{"compound": "InSn4Bi(112) surface", "space_group": "C2/m, no. 12", "method": "r²SCAN", "remark": "perhaps lowered by a distortion", "γ_surf [J/m²]": 0.2}
{"compound": "Gd2WO6", "space_group": "P212121, no. 19", "method": "r2SCAN+rVV10", "remark": "the magnetic order is undecided", "largest atomic magnetic moment [μ_B]": 6.87, "volume magnetization μ0M [T]": 0.00, "FM stabilisation energy against the most favourable competing order [meV per magnetic atom]": -1}
{"compound": "In2Ti2O7", "space_group": "C2/m, no. 12", "method": "r²SCAN", "D_calc [g cm⁻³]": 4.82, "E_hull (compound itself excluded from the hull) [meV per atom]": 33, "cohesive energy per atom [eV atom⁻¹]": 5.72}
{"compound": "SrAs2O6", "space_group": "P-31m", "method": "r2SCAN+rVV10", "D_calc [g cm⁻³]": 4.99, "E_hull (compound itself excluded from the hull) [meV per atom]": -97, "cohesive energy per atom [eV atom⁻¹]": 4.79}
{"compound": "CdZn7Te8O32(100) surface", "space_group": "C2, no. 5", "method": "r²SCAN", "γ_surf [J/m²]": 1.5}
{"compound": "Zr5O2N5", "space_group": "C2/m, no. 12", "system": "interstitial C atom", "method": "r²SCAN", "E_bind (single C interstitial) [eV]": -2.39, "lattice volume expansion due to a single carbon interstitial [Å³]": 1.4, "change in total magnetic moment of the cell on adding one C atom [μ_B]": 0.00}
{"compound": "ScWSi", "space_group": "P-62m", "method": "r²SCAN", "Fermi velocity (RMS average) [10⁵ m/s]": 2.37, "Drude plasma frequency for E ∥ a [eV]": 2.37, "b-axis plasma frequency [eV]": 2.37, "ωp,c [eV]": 2.75}
{"compound": "Ni2Te", "space_group": "P4/nmm, no. 129", "method": "r2SCAN+rVV10", "rigidity modulus [GPa]": 42, "E [GPa]": 114}
{"compound": "Pd8As2Te", "space_group": "C2/m", "method": "r²SCAN", "calculated band-gap energy [eV]": 0.0}
{"compound": "orthorhombic NdCrO3(121) surface", "method": "r2SCAN+U", "E_ads(H) on an anion [eV]": -0.33}
{"compound": "Ge7WTe16", "space_group": "I-4, no. 82", "method": "r2SCAN+rVV10", "magnetic moment per atom [μ_B/atom]": 0.0}
{"compound": "Li2IrSi3(10-10) surface", "space_group": "P63/mmc, no. 194", "method": "RPBE", "remark": "on (10−10), next to Li and Si, at a higher saddle than the lowest, with the bond at 1.55 Å", "transition-state energy ETS for dissociative adsorption of N2 with the RPBE functional [eV]": 2.367}
{"compound": "Hf24Si15Sb", "space_group": "Imm2, no. 44", "method": "r²SCAN", "bulk elastic modulus [GPa]": 148}
{"compound": "Ti3NbIr2", "space_group": "Pmmm, no. 47", "method": "r²SCAN", "D_calc [g cm⁻³]": 11.03, "E_hull (compound itself excluded from the hull) [meV per atom]": 66, "cohesive energy per atom [eV atom⁻¹]": 6.46, "electronic DOS g(EF) [per eV per atom]": 0.70}
{"compound": "Ba2Ti6O13", "space_group": "C2/m", "system": "neutral O vacancy, O-rich", "method": "r²SCAN", "formation energy E_f [eV]": 5.8}
{"compound": "Ni3In", "space_group": "Pm-3m", "method": "GGA-PBEsol", "rigidity modulus [GPa]": 73, "E [GPa]": 193}